Simulation summary

Y8Zn2In (C2/m)
functional: r²SCAN
ΔE_f: -0.24 eV per atom

Ra2SrPoO6 (R-3)
functional: r²SCAN
average Bader charge of Ra: 1.63 e
average Bader charge of Sr: 1.60 e
average Bader charge of Po: 2.98 e
average Bader charge of O: -1.31 e

TiNbPdZn (P4mm)
functional: r²SCAN
imaginary dielectric function ε_2 (interband only) at 0.5 eV: 68
imaginary dielectric function ε_2 (interband only) at 0.75 eV: 58
imaginary dielectric function ε_2 (interband only) at 1 eV: 52
imaginary dielectric function ε_2 (interband only) at 1.25 eV: 42
imaginary dielectric function ε_2 (interband only) at 1.5 eV: 37
imaginary dielectric function ε_2 (interband only) at 2 eV: 22

Fr3BiF8 (P63mc)
functional: r²SCAN
electric field gradient (EFG) V_zz at francium nuclei: -9.98 ×10²¹ V/m²
EFG asymmetry parameter η at the Fr site: 0.11
electric field gradient (EFG) V_zz at bismuth nuclei: -5.25 ×10²¹ V/m²
EFG asymmetry parameter η at the Bi site: 0.00
magnitude of e²qQ/h at the Bi site: 53.5 MHz
highest zero-field quadrupole resonance frequency of the Bi nuclei: 8.92 MHz